According to r2SCAN+rVV10, MoWTe<sub>2</sub>S<sub>2</sub> in P-6m2 has a shortest W–S bond length of 2.45 angstrom and a shortest Mo–Te bond length of 2.69 angstrom.
According to r2SCAN+rVV10, Bi<sub>4</sub>Po<sub>2</sub>O<sub>9</sub>Br<sub>2</sub> in P4mm has a shortest Po–O bond length of 1.99 angstrom, a shortest Bi–O bond length of 2.22 angstrom and a shortest Bi–Br bond length of 3.40 angstrom.
According to r2SCAN+U, HfFeBa<sub>2</sub>O<sub>6</sub> in Fm-3m has a shortest Fe–O bond length of 1.99 angstrom, a shortest Hf–O bond length of 2.08 angstrom and a shortest Ba–O bond length of 2.88 angstrom.
According to r2SCAN, Hg<sub>2</sub>CaK<sub>3</sub>F<sub>9</sub> in P-3m1 has a shortest Ca–F bond length of 2.21 angstrom, a shortest Hg–F bond length of 2.24 angstrom and a shortest K–F bond length of 2.84 angstrom.
At the r2SCAN level, MgPd9Ga2 in P4/mmm shows a shortest Pd–Ga bond length of 2.73 angstrom, a NN Pd–Pd separation of 2.73 angstrom and a shortest Mg–Pd bond length of 2.76 angstrom.
According to r2SCAN+rVV10, NpPb<sub>2</sub>RbCl<sub>8</sub> in Pmmm has a shortest Np–Cl bond length of 2.84 angstrom, a shortest Pb–Cl bond length of 2.85 angstrom and a shortest Rb–Cl bond length of 3.14 angstrom.
According to r2SCAN, CoMg<sub>2</sub>La in Cmcm has a shortest La–Co bond length of 2.22 angstrom and a shortest Mg–Co bond length of 2.78 angstrom.
According to r2SCAN, AgRuVO6 in C2/c has a shortest V–O bond length of 1.84 angstrom, a shortest Ru–O bond length of 1.91 angstrom and a shortest Ag–O bond length of 2.17 angstrom.